Simulation summary

Compound; Case; Theory; Remark; Ea(from adsorbed state, 250 °C) in the Arrhenius rate law [eV]; log10 of the forward rate constant from the adsorbed state (s⁻¹) at 250 °C; lg of the reactive collision probability at the surface at 250 °C
amorphous SiO2 with 4.1 OH per 100 Å² of surface; "reaction O-H* + HfCp2Me2 → O-Hf(C5H5)2Me* + CH4 (HfCp2Me2 = bis(cyclopentadienyl)dimethylhafnium) at a full inhibitor layer of (dimethylamino)trimethylsilane (bound by SiMe3(NMe2) + H* → SiC3H9* + C2H7N; 2.8 per nm²), at a gas pressure of 10 Pa, in a 1.45 nm² simulation cell"; transition-state theory on ωB97M-V//r2SCAN+rVV10; "not checked against measurements; an upper limit; from a constrained structure, not a true saddle; one patch of a glass that a learned potential made; the slab has a lower form; the true top may be higher; with estimated vibrations"; 2.20; -9.1; -21.2